- La2NNiP [P21/m]: r2SCAN CIE 1976 lightness 68, a* coordinate in CIELAB color space -1, CIE b* 3, chroma in the CIE L*a*b* colour space 3